First-principles data

We ran PBEsol on tetragonal (P42/nmc) ZrO$_2$:Ag with Ag at a cation-site fraction of 6.25% and compensating V_O at an O-site fraction of 4.69% (unstressed, disorder represented by a single Zr$_{30}$Ag$_2$O$_{61}$ quasirandom cell) (remark: the same calculation in r2SCAN+rVV10 missed its lab check; functionals disagree widely) and found that its average low-frequency dielectric constant at constant strain is 66.0, its smallest principal static relative permittivity, strain-clamped is 23.2, its intermediate principal low-frequency dielectric constant at constant strain, ionic plus electronic is 51.4 and its maximum principal value of the clamped static dielectric tensor (constant strain) is 123.4. When wurtzite AlN with Lu on 16.7% of the cation sites ((0001) film at 0% biaxial strain, one quasi-random Al40Lu8N48 cell) is calculated with r2SCAN+rVV10 (remark: not checked against measurements), the unit-cell edge length a is 3.207 Å and the cell parameter c is 5.047 Å. When an isolated pair of neutral F and Rb atoms (lowest electronic state found, relative to the separate atoms) is calculated with scalar-relativistic r2SCAN (remark: not checked against measurements), the pair potential V(r) at r = 0.45 Å is 938.8 eV, the pair potential V(r) at r = 0.5 Å is 700.3 eV, the pair potential V(r) at r = 0.6 Å is 409.2 eV, the pair potential V(r) at r = 0.7 Å is 240.3 eV, the pair potential V(r) at r = 0.8 Å is 140.3 eV and the pair potential V(r) at r = 0.9 Å is 82.83 eV. When nitrogen-site silicon (SiN) in wurtzite gallium nitride (q = -1, defect density 1×10²⁰ cm⁻³, without phonon-carrier scattering, orientational average) is calculated with r2SCAN + T-matrix and Boltzmann transport (remark: this method missed its lab check on dopants that give free carriers; the defect's scattering is probably a little low; the change in the bonds probably reaches beyond the atoms calculated), the lattice contribution to the thermal conductivity at 200 K is 195 W/mK, the lattice contribution to the thermal conductivity at 400 K is 100 W/mK and the lattice contribution to the thermal conductivity at 600 K is 70.7 W/mK. We ran PBEsol on the band of the Si-N stretch of NH bonded to Hf and Si (one mode per cell) at the reacting site after the step N-H* + HfCl4 → N-HfCl3* + HCl on Si(100)-(2×1), with one NH2 and one H on each dimer, and every NH2 on the same side of the row (1.2 nm² cell) (remark: the product may have lower forms) and found that its d$_{avg}$ of the bonds involved in the stretching mode is 1.742 Å. When the reaction cyclo[C(CH(CH2)(CH3))CHCHC(CH3)CHCH]* → cyclo[C(C(CH2)(CH3))CHCHC(CH3)CHCH]* + H* on Ru(10-15) is calculated with harmonic transition-state theory on rev-vdW-DF2 (remark: this method missed its lab check on barriers), the log10 k$_f$(200 °C) in s⁻¹ is 10.4, the log10 k$_f$(300 °C) in s⁻¹ is 10.8, the log10 k$_f$(400 °C) in s⁻¹ is 11.1 and the log10 of the reverse rate coefficient in s⁻¹ per surface site at 300 °C, for unit coverages of the reacting species is 4.0. When Al5W (space group P6322) is calculated with RPBE (remark: not checked against measurements), the Schottky disorder energy per formula unit, well-separated vacancies is 8.25 eV, the formation energy of a well-separated antisite pair is 2.94 eV and the E$_{FP}$(Al) for a non-interacting vacancy and interstitial is 5.61 eV. We ran ωB97M-V/C-PCM//B3LYP-D4 on the aqueous cleavage of the B-N bond of B(OH)2-NHB(NH2)2 (a cluster model of boron nitride) by H3PO4 (3 extra explicit H2O, [etchant] = 1 M, associative pathway) (remark: this method missed its lab check; the change with temperature is unreliable) and found that its common logarithm of the transition-state theory (TST) rate per bond per second in 1 molar etchant at 80 °C is 5.2 and its common logarithm of the transition-state theory (TST) rate per bond per second in 1 molar etchant at 160 °C is 4.5.